Calculated properties

HSE06-D3//r2SCAN+rVV10 run on GeI4 adsorbed on α-cristobalite SiO2(101) with 4.9 single silanols per nm², coverage 0.61 per nm², intact (remark: the same calculation in r2SCAN+rVV10 missed its lab check) finished: adsorption energy (negative if bound) = -0.91 eV
optB88-vdW//rev-vdW-DF2 run on Cl atom adsorbed on Mo(110) at a Cl precoverage of 8.0 nm⁻², surface cell area 1.12 nm² (remark: the same calculation in rev-vdW-DF2 missed its lab check on clean surfaces; the layer rearranges into a higher form than its reference, and a lower one may exist) finished: adsorption energy E_ads (negative = bound) = -3.27 eV, ΔE_ads relative to the clean surface (positive = weaker adsorption) = 1.10 eV
RPBE//rev-vdW-DF2 run on C2H6* on Co/Si-terminated CoSi2(110) (remark: the same calculation in rev-vdW-DF2 missed its lab check) finished: adsorption energy E_ads (negative = bound) = 0.13 eV, reaction energy of formation from gaseous CH4 and gaseous H2 = 0.96 eV
ωB97M-V//r2SCAN+rVV10 run on TiCl4/chlorinated m-HfO2(-111) with 2.3 terminal + 6.9 bridging Cl nm⁻², coverage 0.76 × 10¹⁴ cm⁻², molecular state (remark: not checked against measurements) finished: adsorption energy (negative if bound) = -0.44 eV
RPBE-D3//r2SCAN+rVV10 run on SiH2(NMe2)2 adsorbed on fluorinated α-Al2O3(0001), with 15.3 bridging F per nm², coverage 0.73 per nm², intact (remark: not checked against measurements) finished: adsorption energy (negative if bound) = -0.41 eV
ωB97M-V//r2SCAN+rVV10 run on HNMe2 adsorbed on fluorinated anatase TiO2(101), with 5.2 terminal F and 5.2 bridging F per nm², coverage 0.86 per nm², intact (remark: not checked against measurements) finished: adsorption energy (negative if bound) = -0.82 eV
RPA@PBEsol//r2SCAN+rVV10 run on HfCl4 on 4H-polytype SiC(0001) whose top Si atoms each carry one H, coverage 1.02 × 10¹⁴ cm⁻², molecular state (remark: not checked against measurements) finished: adsorption energy (negative if bound) = -0.25 eV
HSE06-D3//r2SCAN+rVV10 run on MeOH adsorbed on a free monolayer of MoS2, with one top S in 16 missing, coverage 0.72 × 10¹⁴ cm⁻², molecular state (remark: not checked against measurements) finished: adsorption energy (negative if bound) = -0.33 eV